Computed values

According to HSE, a Cu interstitial in amorphous O0.6667Si0.3333 (mean of the individual site values) (remark: this method missed its lab check; a learned potential made the glass; HSE06 spreads holes too much in silica) has a vertical defect level above E_v, charge state 0 to -1 of 7.37 eV, a vertical CTL (0 → -1) depth from the CBM of 0.12 eV, a vertical defect level above E_v, charge state -1 to 0 of 3.79 eV and a vertical CTL (-1 → 0) depth from the CBM of 3.70 eV. At the r2SCAN+rVV10 level, amorphous Si0.71Ca0.29O1.71 (remark: a learned potential made the glass; this method failed its lab check; its conductivities tend to be low) shows a κ at 300 K in the Allen-Feldman model of 0.800 W/mK and a D_th at 300 K of 0.423 mm²/s. At the r²SCAN level, amorphous Fe71Ta20C9 (remark: a learned potential made the glass) shows a harmonic vibrational heat capacity per unit mass at 500 K of 0.312 J/g·K and a harmonic vibrational heat capacity per unit mass at 600 K of 0.316 J/g·K. At the r2SCAN+rVV10 level, amorphous Ga39Sn36Zn25 oxide (remark: a learned potential made the glass) shows a dens. of 5.940 g/cm^3, a tensile modulus of 119.063 GPa, a mean coordination of the cations of 5.017, an avg. bond length of 1.991 Å and an energy of formation of -1.823 eV per atom. According to r2SCAN+rVV10, amorphous Sb19Ge16S43Te22 (remark: a learned potential made the glass) has a mass density ρ_m of 4.18 g/cm^3. According to r²SCAN, a Ru interstitial in amorphous O0.5714In0.1429Ga0.1429Zn0.1429 (average over sites, Fermi level at the valence band maximum (VBM), relative to hcp Ru metal) (remark: the same calculation in HSE06 failed its lab check; a learned potential made the glass; only 3 of 6 sites gave a value) has a formation energy E^f[X^q] at q = 0 of 3.81 eV. According to r2SCAN+rVV10, amorphous Ge21S79 (remark: a learned potential made the glass; this method failed its lab check; its conductivities tend to be low) has a κ at 300 K in the Allen-Feldman model of 0.162 W/mK and a D_th at 300 K of 0.123 mm²/s. At the r2SCAN+rVV10 level, amorphous Si0.64C0.29N0.07 (mass density 2.428 g cm⁻³) (remark: a learned potential made the glass) shows a tensile modulus of 161.144 GPa, an avg. bond length of 2.050 Å, an energy of formation of 0.136 eV per atom and a pressure P of -6.405 GPa. According to HSE, amorphous Si0.61Ta0.18Al0.16Ti0.05O2.01 (remark: a learned potential made the glass) has a theoretical electronic band gap taking tail states into account of 4.746 eV. At the r2SCAN+rVV10 level, amorphous Zr89Ta11 oxide (remark: a learned potential made the glass) shows a harmonic vibrational heat capacity per unit mass at 500 K of 0.507 J/g·K and a harmonic vibrational heat capacity per unit mass at 600 K of 0.524 J/g·K. According to r²SCAN, amorphous Ta0.51Si0.19Al0.15Ti0.15O2.18 (remark: a learned potential made the glass) has a low-frequency dielectric constant of 12.368. At the r2SCAN+rVV10 level, amorphous Hf0.7Ta0.3O2.15 (remark: a learned potential made the glass) shows a mass density ρ_m of 8.83 g/cm^3. According to r2SCAN+rVV10, amorphous C46Si35B11H8 at 2.698 g/cm³ (remark: a learned potential made the glass) has a Cahill-Pohl lower limit to the thermal conductivity at 300 K of 1.7 W/mK, a Cahill-Pohl minimum thermal conductivity at high temperature of 2.8 W/mK, a longitudinal speed of sound of 10.8 km s⁻¹ and a shear wave velocity of 6.67 km s⁻¹. At the r2SCAN+rVV10 level, amorphous Bi0.5Ta0.5O2 (remark: a learned potential made the glass) shows an electronic dielectric constant of 4.72 and an ε_s of 27.5. According to r2SCAN+rVV10, amorphous Ge22Sb22Se34Te22 (remark: a learned potential made the glass; this method failed its lab check; its conductivities tend to be low) has a 100 K thermal conductivity by the Allen-Feldman (AF) method of 0.143 W/mK, a 150 K thermal conductivity by the Allen-Feldman (AF) method of 0.150 W/mK, a 200 K thermal conductivity by the Allen-Feldman (AF) method of 0.153 W/mK, a 250 K thermal conductivity by the Allen-Feldman (AF) method of 0.154 W/mK, a 400 K thermal conductivity by the Allen-Feldman (AF) method of 0.156 W/mK and a 500 K thermal conductivity by the Allen-Feldman (AF) method of 0.156 W/mK. At the r2SCAN+rVV10 level, amorphous Ge2Sb2Te5 (remark: a learned potential made the glass; its conductivities tend to be high) shows a Cahill-Pohl lower limit to the thermal conductivity at 300 K of 0.25 W/mK, a Cahill-Pohl minimum thermal conductivity at high temperature of 0.26 W/mK, a longitudinal speed of sound of 2.29 km s⁻¹ and a shear wave velocity of 1.23 km s⁻¹.